[PBEsol ΔSCF on r2SCAN+rVV10 geometries] (0001) face of wurtzite-structure ZnO after hydroxylation, carrying 5.6 OH bridges per nm², C atom (in C4H10AlO; bonded to H, O and 2 C) of the adsorbed product of the step O-H* + AlMe2(OiPr) → O-AlMe(OiPr)* + CH4, surface concentration Γ = 0.92 nm⁻² (remark: not checked against measurements; the slab has an unscreened polarization field; the product may have lower forms): core-level C 1s binding-energy shift (relative to C bonded to H, O and 2 C in gaseous AlMe2(OiPr)) = -2.11 eV
[r2SCAN ΔSCF on r2SCAN+rVV10 geometries] trimethylsilylated α-cristobalite SiO2(101) (2.4 OSiMe3/nm², 2.4 OH/nm²), C atom (in a molecule with no bond to the surface; bonded to 2 H, N and C; one of 4 alike) of intact adsorbed Hf(NEtMe)4, surface concentration Γ = 0.61 nm⁻² (remark: not checked against measurements; one of several forms of this termination): core-level C 1s binding-energy shift (relative to C bonded to 2 H, N and C in gaseous Hf(NEtMe)4) = -0.65 eV, initial-state part of the C 1s shift (relative to C bonded to 2 H, N and C in gaseous Hf(NEtMe)4) = -0.12 eV, final-state (screening) part of the C 1s shift (relative to C bonded to 2 H, N and C in gaseous Hf(NEtMe)4) = -0.53 eV
[r2SCAN ΔSCF on r2SCAN+rVV10 geometries] bare monoclinic HfO2(001), C atom (in C5HF6O2; bonded to 3 F and C; C-F 1.34 to 1.35 Å, C-C 1.51 Å) of reacted hexafluoroacetylacetone (enol) (split into C5HF6O2 (on Hf and O) and H (on O)), coverage 0.95 per nm² (remark: not checked against measurements; the surface is metastable, as it has a lower form; other products may be lower): core-level C 1s binding-energy shift (relative to C bonded to 3 F and C in gaseous Hhfac, 1.34, 1.34, 1.34 and 1.52 Å from its heavy neighbours) = -2.10 eV, initial-state part of the C 1s shift (relative to C bonded to 3 F and C in gaseous Hhfac, 1.34, 1.34, 1.34 and 1.52 Å from its heavy neighbours) = -1.09 eV, final-state (screening) part of the C 1s shift (relative to C bonded to 3 F and C in gaseous Hhfac, 1.34, 1.34, 1.34 and 1.52 Å from its heavy neighbours) = -1.01 eV